Computed values

With MACE-MPA-0 (machine-learned potential), we obtain for SrSc2PbO6 (P4/mmm) (at 9 GPa) a volume per atom of 13.2 A^3/atom.